DFT results

## S on O's site near the interface of amorphous HfO2 on monolayer WS2, 3.0 Å into the amorphous HfO2 from interface 1, at a site bonded to 3 Hf
TASK results
remark: one site in one model; shallow levels aren't counted; includes a wider rearrangement of the stack; a more oxidized form may be more stable
q_stable at EF = EV(monolayer WS2): 4 e
equilibrium charge state (EF at the 1L-WS2 CBM): 0.00 e